Simulation summary

compound; symmetry; system; method; remark; γ_surf [J m⁻²]
Rb2LiAlH6; Fm-3m; (110) surface, 11.3 Å film; r²SCAN; -; 0.39
HfNbAg; P4/nmm, tetragonal; (001) facet, 9.6 Å thick film; PBEsol; -; 3.30
Ti5MoCu2; I4/mmm, tetragonal; (100) facet, 8.9 Å thick film; PET-MAD-S 1.6 (machine-learned potential); -; 2.14
Zr2ZnIn; I4/mmm, tetragonal; (100) facet, 10.8 Å thick film; LDA; doubtful: it includes the strain energy of another functional's geometry; 1.70
InGaAs2; R-3m, rhombohedral; (11-20) facet, 3.9 Å thick film; r²SCAN; -; 0.39
HfPd4Au4; I4/mmm, tetragonal; (001) facet, 5.8 Å thick film; PBEsol; -; 1.85
Ga3Al2P2Sb3; R3m, rhombohedral; (11-20) facet, 6.2 Å thick film; PET-OMat-S (machine-learned potential); -; 0.50
IrPd3; I4/mmm, tetragonal; (100) facet, 7.8 Å thick film; r²SCAN; -; 1.98